Calculated properties

Formula	Symmetry	Case	Functional	Remark	Result	observed
Ga1 Sc3	P6_3/mmc	-	r2SCAN	-	largest atomic moment 0.44 μB; magnetisation 0.25 T; size of the spin polarisation at Fermi level 73 %; lead of parallel spins over the best other order 13 meV per magnetic atom	-
CaV2O6 (calcium metavanadate)	Pbcn	-	r2SCAN	-	shear modulus 54 GPa; Young's modulus 139 GPa	-
SrMg2Ga2N4	Cm	-	G0W0 from r2SCAN (with r2SCAN's spin-orbit coupling added)	-	theoretical least direct gap by G0W0 with spin-orbit coupling 3.33 eV; theoretical excess of the least direct gap over the band gap by G0W0 with spin-orbit coupling 0.00 eV	-
Mn15 Ni16 Zn1	Fm-3m	-	r2SCAN	-	net moment 2.3 μB per atom	-
(2 1 3)-oriented W5Si3-type pentavanadium trisilicide surface	-	-	r2SCAN	-	surface energy 2.4 J/m²	-
weberite-type La3TaO7	Cmcm	-	DD-RSH-CAM with spin-orbit coupling	-	theoretical excess of the least direct gap over the band gap by DD-RSH-CAM 0.06 eV	-
YAlO3 (yttrium monoaluminate)	P6_3cm	-	r2SCAN	-	shear modulus 93 GPa; Young's modulus 238 GPa	-
Al7 Cu8 O16 V1	R-3m	-	B3LYP	-	net moment 0.0 μB per atom	-
N3 Sr1 W1	P1	-	G0W0 with spin-orbit coupling	-	theoretical band gap 2.0 eV	-
Ag8 Ge7 Nb1 P24 Si8	Cm	-	r2SCAN	-	net moment 0.0 μB per atom	-
(1 1 0)-oriented AuCu3-type LuPd3 surface	-	-	r2SCAN	-	surface energy 1.7 J/m²	-
(01-15)-oriented Mn3 Pd5 Sn2 surface	R-3m	-	r2SCAN	-	surface energy 1.4 J/m²	-
Föppl-structure dilithium peroxide	-	-	the study of doping limits (r2SCAN, against HSE06's band edges)	-	n-type doping limit below the conduction-band bottom 2.24 eV; p-type doping limit above the valence-band top -0.69 eV	-
(1 1 0)-oriented defect chalcopyrite HgIn2Te4 surface	-	-	the study of adsorption in HSE06 (starting from r2SCAN's structures)	at this coverage	adsorption energy of H by HSE06 0.78 eV	-
PbFCl-type zirconium oxide sulfide	-	gap: HSE06, wavelength: 589, thickness: 500	r2SCAN with independent particles and HSE06's gap	-	spread of the onset of absorption between polarisations 0.35 eV; absorption coefficient at 589 nm 0.51 per μm; limiting solar efficiency of a film 500 nm thick 13.9 %; electronic permittivity by independent particles 8.67	-
Pd2 Zr1	I4/mmm	-	r2SCAN	-	mean energy of a set of vacancies 1.63 eV	-
Ag3 Cd1 F6	P2_1/c	-	r2SCAN+rVV10	-	shear modulus 11 GPa; Young's modulus 31 GPa	-
O6 Pa2 Pr1	P-3m1	-	r2SCAN	4f moments left out; the magnetic order is undecided	net moment 0.1 μB per atom	-
Cr1 Fe1 O8 P2	P2_1/m	-	r2SCAN+U	-	largest atomic moment 3.96 μB; magnetisation 0.00 T; lead of parallel spins over the best other order -35 meV per magnetic atom	-
Ba6CuAg	P-31c	-	r2SCAN	-	largest atomic moment 0.02 μB; magnetisation 0.00 T; size of the spin polarisation at Fermi level 0.00 %	-
Ge1 Pb1 S2	Pmc2_1	-	HSE06+D3	-	theoretical least direct gap 1.71 eV; density 6.46 g/cm³; energy above competing phases 23 meV/atom	-
(0 0 1)-oriented Al1 Ge7 Zr4 surface	I-4m2	-	RPBE	-	adsorption energy of whole H2O in RPBE -0.27 eV	-
Ga2 Zr3	P4/mbm	-	r2SCAN	-	density 6.86 g/cm³; energy above competing phases -10 meV/atom; cohesive energy 5.17 eV/atom; states at Fermi level 0.66 per eV per atom	-
K3 O12 U4	Im-3m	-	the filling of voids (a learned potential's choice of filling)	-	Li atoms taken up per formula unit 1	-
Fe1 Sb1 Se1	P2_1/c	-	derived from a search for surface states (r2SCAN)	may differ on a face or cut of like energy	share of the crystal's semilocal gap that the face keeps 31 %	-
ZrAu2	I4/mmm	-	r2SCAN+rVV10	-	volume 19 Å³ per atom	-
Al7 N8 Y1	Cm	Sr-for-Y substitution (Sr_Y)	the study of a defect (r2SCAN, against HSE06's band edges, with one trapped carrier's self-interaction removed)	-	defect's formation energy in mid-gap, under the growth that favours it 1.91 eV	-
Hg1 Lu2 O4	C2/m	-	HSE06	-	theoretical band gap 3.5 eV	-
Rb2TiO3 (rubidium metatitanate)	Cmcm	-	r2SCAN+rVV10	-	energy of formation -2.7 eV per atom	-
Mg26ZnSe27	Fm-3m	-	B3LYP	-	volume 21 Å³ per atom	-
rhodonite (CaMn4Si5O15)	-	-	r2SCAN+U	-	density 3.60 g/cm³; energy above competing phases -5 meV/atom	density = 3.75 g/cm³ (rhodonite)
Ba24Hf5ReO36	P-3	-	r2SCAN	-	energy of formation -3.0 eV per atom	-